Calculated properties

tetragonal SrC2 in I4/mmm by PBE => computed electronic band gap 1.69 eV
BrCl3Na4 in Pmmm, #47 by WC => computed direct gap E_g,dir 3.593 eV